Compound & Symmetry & System & Functional & Remark & Result & lab value \\
\hline
FeIr6Pt & P4/mmm & neutral Ir-site vacancy (V_Ir) (next to 8 Ir and 4 Pt), 32-atom cell, from the pure elements & SevenNet-0 (machine-learned potential) & - & defect formation enthalpy ΔHf 0.91 eV & - \\
BiRu3O6 & R3 & neutral H interstitial defect (H_i), 30-atom cell & r²SCAN & - & maximum displacement of a host atom from its unrelaxed position 0.385 Å & - \\
cubic CaGeO3 perovskite & - & - & AFQMC & - & bulk modulus K 207 GPa & CaGeO3 (perovskite, Pnma): bulk modulus 198 GPa \\
orpiment (As2S3) & - & Sb-on-S substitution (Sb_S) (site 1 of 3), 1 in 24 & optB86b-vdW & doubtful: it includes the strain energy of another functional's geometry & energy of substitution 1.43 eV & - \\